DFT results

Compound & Space group & Case & Functional & Result \\
\hline
tetragonal ordered Cu$_3$P$_{0.5}$As$_{0.5}$ & #123 & - & DFT-PBEsol & a 3.647 Å; cell parameter along the c axis 7.267 Å \\
rhombohedral Li$_2$TiWO$_6$ & #146 & - & DFT-PBE & a 5.110 Å; cell parameter along the c axis 13.71 Å \\
wurtzite GaN & P63mc & O substituting for N, under -0.75% of biaxial strain in the (0001) plane, 1 in 18 & DFT-PBEsol & a 3.159 Å; cell parameter along the c axis 5.246 Å; mean distance between the dopant and its 4 nearest neighbours 2.010 Å; volume change per atom 0.749 % \\
trigonal SnSi$_2$Ge$_3$ & #156 & substitutional Sb impurity at the Sn site, 1 in 4 & DFT-PBEsol & a 4.071 Å; cell parameter along the c axis 9.964 Å; mean distance between the dopant and its 4 nearest neighbours 2.611 Å; volume change per atom 0.357 % \\
TaMoSe4 & P-6m2 & Cl substituting for Se (next to 3 Ta), 1 in 16 & PBE+D3(BJ) & a 3.340 Å; cell parameter along the c axis 12.70 Å; mean distance between the dopant and its 3 nearest neighbours 2.560 Å; volume change per atom -0.417 % \\
trigonal Cd$_2$ZnTe$_3$ & #156 & - & DFT-PBEsol & a 4.472 Å; cell parameter along the c axis 11.01 Å; density 5.860 g/cm³; average nearest-neighbour interatomic distance 2.712 Å; shortest interatomic distance 2.625 Å \\
tetragonal In$_2$Te$_5$ & #87 & - & DFT-PBEsol & a 7.985 Å; cell parameter along the c axis 7.292 Å; density 6.197 g/cm³; average nearest-neighbour interatomic distance 2.856 Å; shortest interatomic distance 2.829 Å \\
rhombohedral ordered In$_{0.5}$Ga$_{1.5}$O$_3$ & #146 & - & DFT-PBEsol & a 5.136 Å; cell parameter along the c axis 13.70 Å; density 6.686 g/cm³; average nearest-neighbour interatomic distance 1.956 Å; avg. distance from Ga to its 6 NNs 2.016 Å \\